DFT-r2SCAN predicts that Br12La3Pu in P-6 (remark: doubtful: it includes the strain energy of another functional's geometry) has a mixing enthalpy with respect to P63/m PuBr3 and P63/m LaBr3 of 2.799 meV atom⁻¹.